Within r2SCAN on r2SCAN+rVV10 geometries, the reaction Si-Si + HF → Si-F + H-Si of one molecule with one Si-Si bond in Si40O70 model of amorphous SiOₓ with x = 1.75 (attack on Si bonded to 3 O and 1 Si at one representative 2.32 Å bond, displacing Si bonded to 2 O and 2 Si at 106°, 106° and 117° to the breaking bond) (remark: the same calculation in r2SCAN+rVV10 missed its lab check on reaction energies; the glass is a bond-switching model) is found to have a reaction energy (from the free gas and the empty glass, negative if favourable) of -0.59 eV.
MoO2* → MoO* + O* on Mo(321) was studied in optB88-vdW//rev-vdW-DF2 (remark: this method puts whole depositions too far uphill), where its reaction energy (each species adsorbed separately) equals 0.12 eV.
Within RPBE//rev-vdW-DF2, CHCHCHCHCCHC* → CCHCHCHCCHC* + H* on Ru(10-11) (remark: not checked against measurements) is found to have a reaction energy (each species adsorbed separately) of -0.68 eV.
Within RPBE//rev-vdW-DF2, the reaction cyclo[C(CH2CH3)(SiCl2)CHCHCHCH]* → cyclo[C(CH2CH3)(SiCl)CHCHCHCH]* + Cl* on Ru/Si-terminated CsCl-type RuSi(110) (remark: not checked against measurements) is found to have a reaction energy (each species adsorbed separately) of 0.26 eV.
The reaction SiH(NMe2)3 → Si(NMe2)3* + H* (SiH(NMe2)3 = tris(dimethylamino)silane) at a full inhibitor layer of aniline (bound by aniline → C6H6N* + ½ H2; 2.0 per nm²), less one molecule per cell, on bare W(110) (1.48 nm² cell) was studied in rev-vdW-DF2//r2SCAN+rVV10 (remark: not checked against measurements), where its reaction energy (from the separated reactants to the adsorbed products) equals -2.47 eV.
Within RPBE//rev-vdW-DF2, the reaction Al(C2H5)2* → Al(C2H5)* + C2H5* on Al-terminated Al3Ta(110) (remark: this method puts whole depositions too far uphill) is found to have a reaction energy (each species adsorbed separately) of 0.13 eV.
Within RPBE//rev-vdW-DF2, the reaction BBB* → B2* + B* on Si-terminated C54-TiSi2(111) (remark: not checked against measurements; the surface itself rearranges) is found to have a reaction energy (each species adsorbed separately) of -0.24 eV.
Within r2SCAN+rVV10, the reaction C6H11* + H2O → C6H12O + H* at a full inhibitor layer of 3-hexyne (bound by hexyne + H* → C6H11*; 2.8 per nm²) on Cu2O(100) with 5.6 bridging OH per nm² (a model of copper's native oxide) (1.43 nm² cell) (remark: this method missed its lab check on layers' densities and losses) is found to have a reaction energy (from the separated reactants to the adsorbed products) of -0.55 eV, a reaction energy (from the separated reactants to the separated products) of 1.46 eV, a reaction energy (from the separated reactants to the separated products, with the surface annealed) of 0.56 eV and a desorption energy of the gaseous product of 2.01 eV.
RhH(CO)4* + H* -> Rh(CO)4* + H2* on Rh (111) was studied in r2SCAN+rVV10//rev-vdW-DF2 (remark: this method puts whole depositions too far uphill; a bond is so stretched that an adsorbate may be little more than its pieces; a ligand is bound by another atom than usual; the slab's lower magnetic state isn't used), where its reaction energy (each species adsorbed separately) equals -0.31 eV.
The reaction OH* + MeSO3H → O3SMe* + H2O (surface group's replacement) on hydroxylated (-111) surface of monoclinic HfO2, bearing 2.3 terminal and 2.3 bridging OH groups per square nanometre (lateral cell area of 1.31 nm²) was studied in ωB97M-V//r2SCAN+rVV10 (remark: not checked against measurements), where its reaction energy (from the separated reactants to the separated products) equals -1.42 eV, its reaction energy (from the separated reactants to the separated products, at the best site found) equals -1.86 eV, its reaction energy (from the separated reactants to the adsorbed products, before desorption) equals -2.70 eV and its desorption energy of the gaseous product equals 1.28 eV.
Within RPBE//rev-vdW-DF2, CO2* → CO* + O* on Ni(111) (remark: not checked against measurements) is found to have a reaction energy (each species adsorbed separately) of -0.49 eV.
the reaction Ni(iPr-amd)2* + H* → Ni(iPr-amd)* + HiPr-amd* on Ni/Si-terminated NiSi(111) (HiPr-amd: N,N'-diisopropylacetamidine, iPr-amd: N,N'-diisopropylacetamidinate) was studied in RPBE//rev-vdW-DF2 (remark: this method puts whole depositions too far uphill), where its reaction energy (each species adsorbed separately) equals -2.68 eV.
Within optB88-vdW//rev-vdW-DF2, the reaction Mo(CH3C(CH2)(CH3)N)((CH3)3CN)(N(CH3)2)2* → Mo((CH3)3CN)(N(CH3)2)2* + CH3C(CH2)(CH3)N* on Si-terminated Mo3Si(110) (remark: this method puts whole depositions too far uphill) is found to have a reaction energy (each species adsorbed separately) of -0.29 eV.
Within optB88-vdW//rev-vdW-DF2, CH2N* → HCN* + H* on Al/Sc-terminated Al3Sc(111) (remark: not checked against measurements) is found to have a reaction energy (each species adsorbed separately) of 0.20 eV.
Within HSE06-D3(BJ)//r2SCAN+rVV10, the reaction Ge-H* + PH3 → Ge-PH2* + H2 on Ge(100)-(2×1) with H-Ge-Ge-H surface dimers (one H per dimer atom) (slab cell with a surface area of 1.28 nm²) (remark: not checked against measurements) is found to have a reaction energy (from the separated reactants to the adsorbed products) of -0.44 eV, a reaction energy (from the separated reactants to the separated products) of -0.39 eV and a desorption energy of the gaseous product of 0.04 eV.
Within r2SCAN+rVV10//rev-vdW-DF2, the reaction Ti(N(CH3)2)2Cl* + Al(CH3)2Cl2* → Ti(N(CH3)2)2(CH3)Cl* + Al(CH3)Cl2* on Al-terminated Al3Ti(110) (remark: this method puts whole depositions too far uphill) is found to have a reaction energy (each species adsorbed separately) of -0.36 eV.
Within RPBE//rev-vdW-DF2, IrH(PF3)(a) → IrH(a) + PF3(a), IrAl(110), Al/Ir termination (remark: this method puts whole depositions too far uphill) is found to have a reaction energy (each species adsorbed separately) of 0.40 eV.
Within optB88-vdW//rev-vdW-DF2, the reaction IrO(EtCp)* → IrO* + (EtCp)* on Ir(211) (remark: this method puts whole depositions too far uphill) is found to have a reaction energy (each species adsorbed separately) of -0.98 eV.
Within r2SCAN+rVV10//rev-vdW-DF2, the reaction AlCl2* + CuCl* → AlCl3* + Cu* on Al-terminated θ-CuAl2(001) (remark: this method puts whole depositions too far uphill; the surface itself rearranges) is found to have a reaction energy (each species adsorbed separately) of -0.13 eV.
The reaction Ru(PhEt)(Et-chd) → Ru(PhEt)* + Et-chd (Ru(PhEt)(Et-chd) = (1-ethyl-1,4-cyclohexadiene)(ethylbenzene)ruthenium) on hydroxylated (-111) surface of monoclinic ZrO2, with 4.5 bridging OH groups per nm² (slab cell with a surface area of 1.33 nm²) was studied in optB88-vdW//r2SCAN+rVV10 (remark: not checked against measurements; a structure isn't fully relaxed), where its reaction energy (from the separated reactants to the adsorbed products) equals -0.47 eV, its reaction energy (from the separated reactants to the separated products) equals 0.25 eV, its reaction energy (from the separated reactants to the separated products, with the surface annealed) equals 0.08 eV and its desorption energy of the gaseous product equals 0.72 eV.
Within RPBE//rev-vdW-DF2, the reaction AlH(N(CH3)2)2* → Al(N(CH3)2)2* + H* on Al/Co-terminated CoAl(110) (remark: this method puts whole depositions too far uphill) is found to have a reaction energy (each species adsorbed separately) of 0.00 eV.
Within rev-vdW-DF2, Ti(NH2)I4(a) → TiI4(a) + NH2(a), TiN(100), N/Ti termination (remark: this method puts whole depositions too far uphill; an adsorbed state has a lower form, perhaps behind a barrier) is found to have a reaction energy (each species adsorbed separately) of 1.85 eV.
The etch step (*Si)(*SiH)2SiF + F2(g) → (*Si)(*SiH)SiF2 + *SiHF (F2 breaking the Si-Si chain bond) on H-covered Si(110) with one adatom bound to each topmost Si (1.25 nm² slab model) was studied in rev-vdW-DF2//r2SCAN+rVV10 (remark: not checked against measurements; the molecule's second half may instead land elsewhere or escape), where its reaction energy (from the separated reactants to the product) equals -6.63 eV.
The reaction OH* + PhSH → SPh* + H2O (PhSH = benzenethiol) on a-SiO2 with a surface OH coverage of 4.1 per nm² (slab cell with a surface area of 1.45 nm²) was studied in ωB97M-V//r2SCAN+rVV10 (remark: not checked against measurements; one patch of a glass that a learned potential made; the slab has a lower form), where its reaction energy (from the separated reactants to the adsorbed products) equals -0.07 eV, its reaction energy (from the separated reactants to the separated products) equals 0.19 eV and its desorption energy of the gaseous product equals 0.27 eV.